{"compound": "Ca2AgSi3", "space_group": "Fmmm", "method": "r2SCAN meta-GGA", "Eliashberg coupling constant λ": 0.14, "percentage of the electron-phonon coupling constant λ from the three lowest branches [%]": 11, "superconducting critical temperature T_c [K]": 0.00, "anisotropic superconducting transition temperature [K]": 0.00, "γ (with electron-phonon mass enhancement) [mJ/(K² mol of formula units)]": 2.0, "DOS at E_F summed over both spin channels [per eV per atom]": 0.13}
{"compound": "PrCu4Al8", "space_group": "I4/mmm, tetragonal", "method": "r2SCAN meta-GGA", "Eliashberg coupling constant λ": 0.25, "percentage of the electron-phonon coupling constant λ from the three lowest branches [%]": 19, "SC transition temperature with 4f magnetism ignored [K]": 0.00, "anisotropic-gap critical temperature with the 4f electrons treated as non-magnetic [K]": 0.00, "γ (with electron-phonon mass enhancement) [mJ/(K² mol of formula units)]": 9.1, "DOS at E_F summed over both spin channels [per eV per atom]": 0.24}
{"compound": "IrTe2", "space_group": "P-3m1, trigonal", "method": "PBEsol + spin-orbit coupling", "Eliashberg coupling constant λ": 0.69, "percentage of the electron-phonon coupling constant λ from the three lowest branches [%]": 62, "superconducting critical temperature T_c [K]": 2.9, "anisotropic superconducting transition temperature [K]": 2.9, "T_c^McMillan [K]": 3.2, "Allen–Dynes T_c [K]": 3.3}
{"compound": "KCu2Se2", "space_group": "I4/mmm, tetragonal", "method": "r2SCAN meta-GGA", "Eliashberg coupling constant λ": 0.24, "percentage of the electron-phonon coupling constant λ from the three lowest branches [%]": 45, "superconducting critical temperature T_c [K]": 0.00, "anisotropic superconducting transition temperature [K]": 0.00, "γ (with electron-phonon mass enhancement) [mJ/(K² mol of formula units)]": 7.5, "DOS at E_F summed over both spin channels [per eV per atom]": 0.51}
{"compound": "Sc4Sb3Se", "space_group": "Cmmm, orthorhombic", "method": "PBEsol + spin-orbit coupling", "Eliashberg coupling constant λ": 0.21, "percentage of the electron-phonon coupling constant λ from the three lowest branches [%]": 13, "superconducting critical temperature T_c [K]": 0.00, "anisotropic superconducting transition temperature [K]": 0.00, "γ (with electron-phonon mass enhancement) [mJ/(K² mol of formula units)]": 7.1, "DOS at E_F summed over both spin channels [per eV per atom]": 0.31}
{"compound": "Ti2Si", "space_group": "I4/mcm, tetragonal", "method": "r2SCAN meta-GGA", "Eliashberg coupling constant λ": 0.23, "percentage of the electron-phonon coupling constant λ from the three lowest branches [%]": 23, "superconducting critical temperature T_c [K]": 0.00, "anisotropic superconducting transition temperature [K]": 0.00, "γ (with electron-phonon mass enhancement) [mJ/(K² mol of formula units)]": 3.7, "DOS at E_F summed over both spin channels [per eV per atom]": 0.42}
{"compound": "BaTl2", "space_group": "P63/mmc, hexagonal", "method": "r2SCAN meta-GGA", "Eliashberg coupling constant λ": 0.10, "percentage of the electron-phonon coupling constant λ from the three lowest branches [%]": 15, "superconducting critical temperature T_c [K]": 0.00, "anisotropic superconducting transition temperature [K]": 0.00, "γ (with electron-phonon mass enhancement) [mJ/(K² mol of formula units)]": 0.77, "DOS at E_F summed over both spin channels [per eV per atom]": 0.10}
{"compound": "SrSi6", "space_group": "Cmcm", "method": "r2SCAN meta-GGA", "Eliashberg coupling constant λ": 0.47, "percentage of the electron-phonon coupling constant λ from the three lowest branches [%]": 25, "superconducting critical temperature T_c [K]": 0.99, "anisotropic superconducting transition temperature [K]": 1.2, "T_c^McMillan [K]": 1.2, "Allen–Dynes T_c [K]": 1.3}